Calculated properties

| Compound | Symmetry | expt. | Theory | Result |
|---|---|---|---|---|
| orthorhombic CuAlO3 (copper aluminum oxide) | Fddd, No. 70 | - | r2SCAN+U | formation energy per atom -1.85 eV/atom |
| Ca4Y2Mn3Al9 | P-3m1 | - | r2SCAN meta-GGA | net spin moment 0.00 μ_B/atom |
| BaNdCuO2(BO3) | P4bm | - | r2SCAN meta-GGA | average volume per atom 12.7 A^3/atom |
| tetragonal CaVC (calcium vanadium carbide) | P4/nmm, No. 129 | - | r2SCAN meta-GGA | D_calc 2.76 g cm⁻³; formation energy ΔEcp relative to the most competing phases 89 meV atom⁻¹; cohesive energy per atom 5.13 eV/atom; N(EF) 0.75 per eV per atom |
| As2Te3 | P21/c | band gap 1.0 eV | evGW0 | calculated E_gap 1.23 eV |
| CaAuSb | P63/mmc | - | r2SCAN+rVV10 | shear modulus 29 GPa; modulus of elasticity in tension 75 GPa |
| monoclinic ZnPtS2 (zinc platinum sulfide) | P2/m, No. 10 | - | r2SCAN+rVV10 | formation energy per atom -0.70 eV/atom |
| cubic Hf3Tc4Zn intermetallic | Im-3m, No. 229 | - | r2SCAN meta-GGA | D_calc 12.59 g cm⁻³; formation energy ΔEcp relative to the most competing phases 160 meV atom⁻¹; cohesive energy per atom 5.96 eV/atom; N(EF) 0.86 per eV per atom |